Computed values

| Crystal | Symmetry | System | Theory | Remark | Result |
|---|---|---|---|---|---|
| reaction Rh(acac)(cod)* → Rh(CH3C(O)CHC(CH2)O)(cod)* + H* on Rh(111) precovered with 2.5 CH3 per nm² | - | 1.57 nm² cell, acac: acetylacetonate, cod: 1,5-cyclooctadiene | harmonic transition-state theory on rev-vdW-DF2 | this method missed its lab check on clean surfaces' barriers; the layer rearranges into a higher form than its reference, and a lower one may exist; the search may have missed a lower arrangement of the layer; may be too fast, as any rise to the separated fragments isn't counted | log10 of the forward rate constant in s⁻¹ (200 °C) 9.0; log10 of the forward rate constant in s⁻¹ (300 °C) 9.7; log10 of the forward rate constant in s⁻¹ (400 °C) 10.2 |
| [La(NO<sub>3</sub>)(H<sub>2</sub>O)<sub>7</sub>]²⁺ dissolved in water | - | square antiprismatic, singlet, ligand bound by 1 O; ligand, in any protonation state: nitrate | B3LYP-D4/C-PCM with 12 explicit outer waters | - | mean bond length from La to the ligand's O 2.692 Å; mean bond length from La to water 2.624 Å; number of hydrogen bonds donated to the outer waters 12; number of hydrogen bonds accepted from the outer waters 4 |
| amorphous HfO<sub>2</sub> film surface with an areal OH density of 6.7/nm² | - | reaction HfCp(NMe2)3 → HfCp(NMe2)3* (between the inhibitors; HfCp(NMe2)3 = (cyclopentadienyl)tris(dimethylamido)hafnium) at a full inhibitor layer of 1,3-dimethylimidazol-2-ylidene (bound by IMe + H* → C5H9N2*; 0.8 per nm²), at a gas pressure of 10 Pa, in a 1.19 nm² simulation cell | transition-state theory on rev-vdW-DF2//r2SCAN+rVV10 | not checked against measurements; from a constrained structure, not a true saddle; one patch of a glass that a learned potential made; the top may be a constrained point on the way into the layer; with estimated vibrations | log10 of the rate constant of the reaction from the adsorbed state in s⁻¹ (250 °C) 9.5 |
| InGaZnO4 | P2/m | Mn on Ga's site, Ga and Zn ordered in rows, charge +2, spin 1, about Cs symmetry, nucleus: Mn with 5 O at 1.67 to 2.09 Å, part of the defect and with the most spin | r2SCAN on HSE06 geometries | - | net spin on the atom (in its Voronoi cell) 1.890 electrons |
| gas-phase reaction Si(NMe2)4 + NH3 → Si(NH2)(NMe2)3 + HNMe2 | - | - | CCSD(T)//PBE0-D3(BJ) | not checked against measurements; the barrier from the reactants' complex may be much higher | activation enthalpy at 298 K (one step, from separated reactants) 152.9 kJ/mol |
| amorphous multicomponent oxide with In, Ga and Zn cations in a mole ratio of 3:1:2 | - | O atom (bonded to 3 In and 1 Zn; 2.91 Å from the defect) at interstitial H (charge -1; as H on metal; nearest metals Zn at 1.8 Å, In at 1.9 Å, In at 2.8 Å, Zn at 3.1 Å and Ga at 3.3 Å) | r2SCAN | not checked against measurements; a learned potential made the glass; usually not the lowest form at this charge; without the cell's charged background, about 0.2 eV higher per unit of positive charge; with the core hole its sign may differ | initial-state O 1s binding-energy shift (relative to its element's mean in the defect-free film) -0.28 eV; initial-state O 1s binding-energy shift (relative to the same atom without the defect) -0.22 eV |
| O interstitial in amorphous In-Ga-Zn-O (In:Ga:Zn = 3:1:1) | - | at a site where it rests at charge 0 as a peroxide ion, with O bonded to Ga at 1.97 Å, In at 2.19 Å, and O bonded to Zn at 2.01 Å, In at 2.20 Å, Fermi level at the conduction band minimum, against ½O2 | DD-PBE0 | a learned potential made the glass; not checked against measurements, and a related check on crystals missed; one site in one model | formation energy (charge 0) 0.88 eV; formation energy (charge -2) -0.54 eV |
| AlN | P6<sub>3</sub>mc, hexagonal | γ-line for a rigid shift of 1/3[-12-10] on the (10-10) plane, slip plane in the smaller of the interplanar spacings, 0.90 Å | HSE06 on r2SCAN geometries | not checked against measurements | unstable stacking fault energy (relaxed only along the normal) 4291 mJ/m² |